First-principles data

Compound; Space group; System; Functional; V/N [Å³ per atom]
trigonal ordered VS0.5Se1.5; P3m1; biaxially strained by +2% in the (0001) plane; PBE+D3(BJ); 19.1